{"compound": "F-covered bixbyite In2O3(111) with 3.4 F atoms per nm²", "system": "ligand transfer F* + Al(CH3)3 → CH3* + AlF(CH3)2, which hands CH3 to a top In atom (originally bonded to 3 O and 3 F; already with 2 CH3 in place of as many F; already 2.7 Å from its original site), 1.78 nm² surface cell", "method": "ωB97M-V//r2SCAN+rVV10", "remark": "r2SCAN+rVV10 missed its lab check on barriers; a higher saddle may lie on the way; other bonds change too", "transition-state energy relative to the adsorbed products [eV]": 2.42}
{"compound": "intact Ga–O bond close to the SiO2/polar-face GaN interface", "system": "0.0 Å into the GaN from interface 1, the Ga face, (0001), of GaN against SiO2, total charge 0, reaction: Ga-O + H2O → Ga-OH + H-O", "method": "HSE06", "remark": "one path at one site in one model; the end is hardly a minimum; not checked against measurements", "E_a,rev [eV]": 0.00, "ΔE_rxn [eV]": 0.13}
{"compound": "bare m-ZrO2(001) surface", "system": "etch step Br2(g) → Br (on 1 O) + Br (on 2 Zr), with the surface's O-Zr and Zr-O formed, and O-Zr and Zr-O parted (Br2 breaking its Br-Br bond), 1.07 nm² surface cell", "method": "rev-vdW-DF2//r2SCAN+rVV10", "remark": "not checked against measurements; a higher saddle may lie on the way; the saddle covers only a later part of the step; the saddle covers only part of the step; the saddle may be that of another motion; the surface is metastable, as it has a lower form", "reverse reaction barrier [eV]": 0.23}
{"compound": "Si0.5Ge0.5(100)-(2×1), with one Cl on each dimer atom", "system": "etch step Cl(g) → Cl (on its neighbour Si), with none of the surface's bonds parted (the first reaction of Cl• near the Ge-Si back bond of (*Si)2(*SiCl)GeCl), near the site: one Si atom starts bonded to Si at 2.35, Ge at 2.38, Ge at 2.40, Ge at 2.40 Å, 1.22 nm² cell", "method": "HSE06-D3(BJ)//r2SCAN+rVV10", "remark": "this method missed its lab check on barriers; another bond may react more easily; its electronic state is in doubt; one random arrangement of the alloy; semilocal DFT tends to lower or remove radicals' barriers; the etchant has already bound at the start; the saddle covers only part of the step; the saddle may be that of another motion", "reverse reaction barrier [eV]": 0.28}
{"compound": "clean GaAs(111)B-2×2", "system": "reaction Ga(C2H5)3(g) → Ga(C2H5)2* + C2H5* (dissociative adsorption) at two atoms of one trimer (bare As and bare As), 1.66 nm² cell", "method": "r2SCAN+rVV10", "remark": "this method missed its lab check on barriers; other bonds change too", "E_a,rev [eV]": 0.77}
{"compound": "H-terminated InN(0001)-(2×2) with N adatoms", "system": "reaction Mg(C5H5)2(g) + H* → MgC5H5* + C5H6(g) (exchange with a surface group; the molecule's C atom bonds to the surface group's H atom, and the rest of the molecule stays on the surface) at a surface N adatom, 1.30 nm² surface cell", "method": "HSE06-D3(BJ)//r2SCAN+rVV10", "remark": "not checked against measurements; a barrierless path may exist; a higher saddle may lie on the way; the saddle covers only a later part of the step; the saddle covers only part of the step", "energy barrier of the reverse surface reaction, from adsorbed products [eV]": 0.36}
{"compound": "silicon dangling bond back-bonded to three oxygen atoms near the interface of SiO2 with Si0.5Ge0.5(001) coherently strained to Si", "system": "3.6 Å into the amorphous SiO2 from interface 2, total charge 0, reaction: Si-H + H′2 → Si-H′ + HH′", "method": "r2SCAN+rVV10", "remark": "one path at one site in one model; an end point may not be fully relaxed; the path dips below its end; the same calculation in HSE06 missed its lab check", "E_a,rev [eV]": 2.55, "ΔE_rxn [eV]": -0.21}
{"compound": "amorphous Si3N4 with 4.3 NH2 and 4.3 NH per nm²", "system": "etch step (*N)3SiF + HCl(g) → (*N)2SiClF + *NH (HCl breaking the Si-N back bond), at the Si that starts bonded to F at 1.61, N at 1.74, N at 1.74 and N at 1.75 Å, whose 1.74 Å bond breaks, 1.16 nm² cell", "method": "r2SCAN+rVV10", "remark": "this method missed its lab check on barriers; a higher saddle may lie on the way; its edge-sharing tetrahedra may be unusually reactive; one patch of a glass that a learned potential made; one site of one small amorphous model; the saddle covers only a later part of the step; the saddle covers only part of the step; the surface is metastable, as it has a lower form", "E_a,rev [eV]": 1.73}
{"compound": "Si(111), with one H on each top Si atom", "system": "etch step (*Si)SiI3 + I2(g) → *SiI + SiI4(g) (I2 breaking the last Si-Si back bond; once the site has reacted with 2 HI), 1.15 nm² cell", "method": "r2SCAN+rVV10", "remark": "this method missed its lab check on barriers; a higher saddle may lie on the way; a lower path may exist; may include the relief of strain in an etched pit; other bonds change too; the etchant has already bound at the start; the saddle covers only part of the step; the saddle may be that of another motion", "reverse activation energy from an intermediate [eV]": 2.82}
{"compound": "trivalent carbon defect bonded to three silicon atoms near the interface of SiO2 on the polar faces of 4H-SiC", "system": "0.8 Å into the 4H-SiC from interface 2, the C face, (000-1), of 4H-SiC against SiO2, total charge +1, reaction: C-H → bare C + H on a nearby anion", "method": "r2SCAN", "remark": "one path at one site in one model; the products have a lower arrangement; the same calculation in HSE06 missed its lab check", "E_a,rev [eV]": 0.32}
{"compound": "bare α-Al2O3(0001)", "system": "reaction AlMe2* → AlMe* + Me* (further dissociation; following AlMe3 → AlMe2* + Me*; the grafted Al is bonded to three O of the surface), 1.37 nm² cell", "method": "ωB97M-V//r2SCAN+rVV10", "remark": "not checked against measurements; other bonds change too", "E_a,rev [eV]": 0.36}
{"compound": "AlN(0001) partially F-terminated (0.75 F per top Al)", "system": "etch step *AlF + HCl(g) → *AlF-Cl + H (on 1 N), where Cl is shared with Al (HCl splitting its H-Cl bond), at a site with one Al that starts bonded to F at 1.67, N at 1.91, N at 1.93 and N at 1.93 Å, 1.00 nm² cell", "method": "rev-vdW-DF2//r2SCAN+rVV10", "remark": "not checked against measurements; a higher saddle may lie on the way; a lower path may exist; the molecule first splits at other atoms; the polar slab has an unscreened field; the product isn't quite the equation's; the saddle covers only a later part of the step; the saddle covers only part of the step", "reverse activation energy from an intermediate [eV]": 1.01}
{"compound": "adsorbate-free Al(111)", "system": "reaction CoCp2 → Co(C5H5)* + C5H5* (dissociative adsorption), 1.10 nm² surface cell", "method": "RPBE//r2SCAN+rVV10", "remark": "r2SCAN+rVV10 missed its lab check on barriers; a higher saddle may lie on the way; the saddle covers only a later part of the step; the saddle covers only part of the step", "E_a,rev [eV]": 1.71}
{"compound": "a Si dangling bond (backed by three Si) near the interface of SiO2 on Si(001) (model 3)", "system": "0.8 Å into the Si from interface 2, total charge 0, reaction: Si• + HF → Si-F + H", "method": "HISS", "remark": "one path at one site in one model; the released atom ends up bonded, not free; the products have a lower arrangement; not checked against measurements", "E_a,rev [eV]": 1.56, "ΔE_rxn [eV]": -0.29}
{"compound": "bare TiO2 anatase (001)", "system": "etch step Cl2(g) → Cl (on 1 O and 1 Ti) + Cl (on 1 Ti), with the surface's Ti-O parted (Cl2 breaking its Cl-Cl bond), 1.28 nm² surface cell", "method": "rev-vdW-DF2//r2SCAN+rVV10", "remark": "not checked against measurements; a higher saddle may lie on the way; a lower path may exist; the saddle covers only a later part of the step; the saddle covers only part of the step; the surface is metastable, as it has a lower form", "reverse reaction barrier [eV]": 0.23}
{"compound": "OH-terminated SiO2(101) (α-cristobalite, single silanols, 4.9 OH nm⁻²)", "system": "etch step (*O)2TiF2 + HF(g) → (*O)TiF3 + *OH (HF breaking the Ti-O back bond; once the site has reacted with 1 HF; Ti in place of the reacting Si atom; the site also has a dative bond to *OH), 1.63 nm² surface cell", "method": "rev-vdW-DF2//r2SCAN+rVV10", "remark": "r2SCAN+rVV10 missed its lab check on barriers", "E_a,rev [eV]": 0.30}